First-principles data

Task: estimate the dielectric-dependent range-separated hybrid r2SCAN result for a double selenium vacancy on adjacent sites of one atomic plane in suspended monolayer 2H-MoSe₂.
Answer: charge state with the lowest formation energy at midgap EF 0.00 e, most positive thermodynamically stable charge 0.00 e and smallest stable q (signed) -1 e

Task: estimate the dielectric-dependent range-separated hybrid r2SCAN result for freestanding 1T-SnS₂ monolayer with one Cu adatom.
Answer: charge state with the lowest formation energy at midgap EF 1 e, most positive thermodynamically stable charge 1 e and smallest stable q (signed) -1 e

Task: estimate the DFT-HSE06 result for a vacancy on the W sublattice paired with a neighbouring H adatom in free-standing monolayer 2H-WS₂.
Answer: charge state with the lowest formation energy at midgap EF 0.00 e, most positive thermodynamically stable charge 1 e and smallest stable q (signed) -1 e

Task: estimate the dielectric-dependent range-separated hybrid r2SCAN result for W_Mo+V_S defect complex in free-standing 2H-MoS₂ single layer (remark: a charge is only barely stable).
Answer: charge state with the lowest formation energy at midgap EF 0.00 e, most positive thermodynamically stable charge 1 e and smallest stable q (signed) -1 e

Q: What does rev-vdW-DF2 give for CN_Se defect in free-standing single-layer 2H-WSe₂?
A: The charge state with the lowest formation energy at midgap EF is 0.00 e.

Task: estimate the r2SCAN+rVV10 result for Ti on Pt's site in free-standing monolayer 1T-PtSe2.
Answer: charge state with the lowest formation energy at midgap EF 0.00 e

Q: What does dielectric-dependent range-separated hybrid r2SCAN give for the in-layer Ga interstitial in free-standing GaTe monolayer?
A: The charge state with the lowest formation energy at midgap EF is 1 e, the most positive thermodynamically stable charge is 1 e and the smallest stable q (signed) is -1 e.

Q: What does dielectric-dependent range-separated hybrid r2SCAN give for CN_Te defect in free-standing single-layer 2H-MoTe₂?
A: The charge state with the lowest formation energy at midgap EF is 1 e, the most positive thermodynamically stable charge is 1 e and the smallest stable q (signed) is -1 e.

Task: estimate the r2SCAN+rVV10 result for vanadium on B's site in free-standing monolayer h-BN.
Answer: charge state with the lowest formation energy at midgap EF 0.00 e

Task: estimate the DFT-HSE06 result for a vacancy on an inner site of S in free-standing monolayer TiS3.
Answer: charge state with the lowest formation energy at midgap EF 1 e, most positive thermodynamically stable charge 1 e and smallest stable q (signed) 0.00 e

Task: estimate the rev-vdW-DF2 result for In substitutional at the Se site of freestanding single-layer InSe (remark: a further charge may be stable).
Answer: charge state with the lowest formation energy at midgap EF 0.00 e

Q: What does r2SCAN+rVV10 give for Te substituting for S in free-standing monolayer 1T-PtS₂?
A: The charge state with the lowest formation energy at midgap EF is 0.00 e.

Task: estimate the dielectric-dependent range-separated hybrid r2SCAN result for Re-for-Mo substitution in a suspended 2H Janus MoSSe monolayer.
Answer: charge state with the lowest formation energy at midgap EF 1 e, most positive thermodynamically stable charge 1 e and smallest stable q (signed) -1 e

Task: estimate the r2SCAN+rVV10 result for the Co adatom defect in free-standing monolayer phosphorene.
Answer: charge state with the lowest formation energy at midgap EF 0.00 e

Q: What does r2SCAN+rVV10 give for Cr substituting for Hf in free-standing monolayer 1T-HfS₂?
A: The charge state with the lowest formation energy at midgap EF is -1 e.

Task: estimate the r2SCAN+rVV10 result for freestanding 1T-HfSe₂ monolayer with one Au adatom.
Answer: charge state with the lowest formation energy at midgap EF 1 e

Task: estimate the rev-vdW-DF2 result for Co at the Pd site of monolayer PdSe₂ in the pentagonal phase (free-standing).
Answer: charge state with the lowest formation energy at midgap EF 0.00 e

Q: What does dielectric-dependent range-separated hybrid r2SCAN give for freestanding 1T-ZrSe₂ monolayer with one Sb adatom?
A: The charge state with the lowest formation energy at midgap EF is 1 e, the most positive thermodynamically stable charge is 2 e and the smallest stable q (signed) is -1 e.

Q: What does rev-vdW-DF2 give for a vacancy of O in free-standing monolayer SnO (remark: a further charge may be stable)?
A: The charge state with the lowest formation energy at midgap EF is 0.00 e.

Task: estimate the dielectric-dependent range-separated hybrid r2SCAN result for Mg substituting for Sn in free-standing monolayer 1T-SnSe₂ (remark: a further charge may be stable).
Answer: charge state with the lowest formation energy at midgap EF 0.00 e, most positive thermodynamically stable charge 2 e and smallest stable q (signed) -2 e

Task: estimate the dielectric-dependent range-separated hybrid r2SCAN result for the Au adatom on free-standing penta-PdS₂ monolayer.
Answer: charge state with the lowest formation energy at midgap EF 0.00 e, most positive thermodynamically stable charge 1 e and smallest stable q (signed) -1 e

Task: estimate the DFT-HSE06 result for interstitial Se inside the layer in free-standing monolayer WSSe (Janus 2H).
Answer: charge state with the lowest formation energy at midgap EF 0.00 e, most positive thermodynamically stable charge 1 e and smallest stable q (signed) 0.00 e

Task: estimate the r2SCAN+rVV10 result for Bi on Cl's site in free-standing monolayer BiOCl (remark: a further charge may be stable).
Answer: charge state with the lowest formation energy at midgap EF 1 e

Q: What does dielectric-dependent range-separated hybrid r2SCAN give for free-standing GaSe monolayer with an Al adatom?
A: The charge state with the lowest formation energy at midgap EF is 1 e, the most positive thermodynamically stable charge is 1 e and the smallest stable q (signed) is -1 e.